DFT results

When a kink in the step along [1-11] on the (110) surface of AlRu in #221 (no reconstruction, vicinal (10 7 -2) cell with kinks every 12.0 Å along the step and 8.9 Å terraces, kink missing 0.5 Al atoms compared with bulk plus terraces, Ru with coordination number 9 at a 3.09 Å cutoff) is calculated with DFT (PBEsol), the atomic shift from the bulk-truncated position perpendicular to the vicinal plane (positive toward the vacuum) is -0.14 Å, the average relative bond-length change Δd/d_bulk is -1.8 % and the centre of the occupied d band (εd − EF) is -1.97 eV.

When the Ti_Hf–F_O center in HfO2 in #29 (charge +2, spin 1/2, on the O site with 3 Hf at a mean 2.10 Å, about C1 symmetry, nucleus: Ti with 6 O at 1.88 to 2.10 Å and 1 F at 2.47 Å, part of the defect, 2.1 Å from the atom with the most spin) is calculated with DD-PBE0 on HSE06 geometries (remark: transition-metal guests' couplings missed their lab check; much of the isotropic part may be the PAW potential's error; the electron may be partly the host's own; the orbital term is left out, and may be large), the ⁴⁷Ti isotropic hyperfine coupling constant is 4.36 MHz.